Simulation summary

compound & system & theory & remark & reacting C···H separation at the transition state [Å] & reacting H···Ru separation at the transition state [Å] & reacting C···Ru separation at the transition state [Å] \\
\hline
Ru(0001) (clean surface) & reaction HfCp(OMe)3 → C8H13HfO3* + H* (by C-H scission; HfCp(OMe)3 = (cyclopentadienyl)trimethoxohafnium) at a full inhibitor layer of bis(dimethylamino)dimethylsilane (bound by SiMe2(NMe2)2 → SiC6H17N2* + ½ H2; 1.9 per nm²), 1.57 nm² cell & r2SCAN+rVV10 & an unconfirmed saddle & 1.53 & 2.13 & 2.35 \\